DFT results

Q: What does DFT-PBE give for a neutral Hf vacancy (site 3 of 3) in Hf3Zr2C2N3 (Cm) (30-atom cell, from the pure elements)?
A: The formation enthalpy is 4.40 eV.

Task: estimate the DFT-PBEsol result for a neutral Zn-on-Ge antisite defect in Ru2ZnGe (P4/mmm, no. 123) (32-atom simulation cell, with respect to the elemental phases).
Answer: formation enthalpy 0.88 eV